[WC] tetragonal Au1 Ir2 Ta2 in P4/mbm, no. 127, Ti_{Ta} defect, 25% Ti: D(E) averaged from about 0.4 eV below to about 0.4 eV above E_F = 0.610 states/eV per atom
[HSE] trigonal S1 Te7 W4 in P3m1, no. 156, neutral S_{Te} defect (site 1 of 7), 36-atom cell: theoretical largest eigenvalue gap in the neighborhood of the Fermi level = 0.413 eV, theoretical energy of the lowest unoccupied state relative to the highest occupied state = 0.413 eV
[r²SCAN] Y2Cu7Al in P-4m2, neutral Cu-on-Al antisite, 40-atom cell: mean radial shift ⟨Δr⟩ of the defect's first neighbours (negative if inward) = -0.021 Å, maximum atomic displacement in the host lattice = 0.030 Å
[GGA-PBEsol] Mg4Sn3 in Immm: D(E) averaged from about 0.2 eV below to about 0.2 eV above E_F = 0.386 states/eV per atom
[HSE] tetragonal Co2 Ru1 Ta1 in I4/mmm, no. 139, neutral V_{Ru} defect, 32-atom cell, from the pure elements (remark: doubtful: it includes the strain energy of another functional's geometry): defect formation energy = 2.47 eV
[GGA-PBEsol] BeZn4Te5 in Cm: volume per atom = 26.8 Å^3/atom
[SG4] orthorhombic Cu1 Ga1 Pt2 in Fmmm, no. 69: D(E) averaged from about 0.4 eV below to about 0.4 eV above E_F = 0.260 states/eV per atom
[HSE06+D3(BJ)] BaH5O3Cl in P4/nmm, Sr substituting for Ba, 1 in 4: theoretical largest eigenvalue gap in the neighborhood of the Fermi level = 6.808 eV, theoretical energy of the lowest unoccupied state relative to the highest occupied state = 6.808 eV
[r2SCAN+SOC] orthorhombic Ag1 Cu1 La2 in Pmn21, no. 31 (remark: doubtful: it includes the strain energy of another functional's geometry): E_form = -0.20 eV per atom
[r²SCAN] trigonal Cs1 K2 O8 P2 Sc1 in P-3m1, no. 164: theoretical largest eigenvalue gap in the neighborhood of the Fermi level = 4.754 eV, theoretical energy of the lowest unoccupied state relative to the highest occupied state = 4.754 eV
[GGA-PBEsol] monoclinic Al1 Ca2 Mn1 O5 in Cm, no. 8, Sn_{Al} defect, 1 in 4: D(E) averaged from about 0.4 eV below to about 0.4 eV above E_F = 0.104 states/eV per atom, spin polarization ratio near the Fermi energy = -12.64 %, total spin magnetic moment of the cell = 16.63 μ_B, largest single-site spin moment (m_max) = 3.411 μ_B
[r²SCAN] SiGe in R3m: unit cell dimension a = 3.924 Å, c lattice constant = 76.85 Å
[HSE] cubic Rh3 V1 in Pm-3m, no. 221, Si_{V} defect, 1 in 8: energy of substitution = -0.45 eV
[HSE] braggite PdPt3S4, neutral V_{S} defect, 32-atom cell, from the pure elements (remark: doubtful: it includes the strain energy of another functional's geometry): defect formation energy = 3.96 eV
[HSE] trigonal C1 S1 Si1 Zn1 in P3m1, no. 156: theoretical band-gap energy = 2.35 eV
[HSE] hexagonal C3 Ca3 Te1 in P-6m2, no. 187: strong optical absorption onset E_onset at 10 μm⁻¹ = 2.726 eV, reflectance at 589 nm = 21.16 %, refractive index n (λ = 589 nm) = 2.704, 589 nm extinction coefficient = 0.000, refractive index n (λ = 193 nm) = 2.301, 193 nm extinction coefficient = 1.401
[r²SCAN] hexagonal Ag1 Ge2 La2 Pd1 in P-6m2, no. 187, neutral N_{i} defect, 24-atom cell: maximum atomic displacement in the host lattice = 0.212 Å
[HSE] monoclinic F8 Ge2 Zr1 in C2/m, no. 12, 2D form, 2 layers: theoretical minimum direct band gap = 5.909 eV
[GGA-PBEsol] hexagonal Co5 Ge3 in P63/mcm, no. 193, (10-11)-oriented surface, 9.3 Å film: theoretical band-gap energy = 0.00 eV
[HSE12s] monoclinic Bi1 Ga4 N4 Ti7 in Cm, no. 8, close pair (remark: doubtful: it includes the strain energy of another functional's geometry): energy change ΔE on forming the pair from isolated defects = -3.845 eV
[HSE] monoclinic Cu6 Ga6 Zr1 in C2/m, no. 12, neutral Cu_{Ga} defect (site 3 of 3), 26-atom cell, from the pure elements (remark: doubtful: it includes the strain energy of another functional's geometry): defect formation energy = 0.51 eV
[r²SCAN] TiVNi2Si3Ge in C2/m: E_form = -0.32 eV per atom
[B3LYP] rhombohedral As3 In8 Sb5 in R3m, no. 160, neutral V_{In} defect (site 6 of 8), 48-atom cell (remark: doubtful: the moment doesn't fit the electron count, so bands are partly filled on this k-mesh): total spin magnetic moment of the cell = 1.5 μ_B, largest single-site spin moment (m_max) = 0.093 μ_B
[optB88-vdW] Cu2HgGeS3Te in Cm, (010) surface, 11.9 Å film: E_vac − E_CBM = 4.97 eV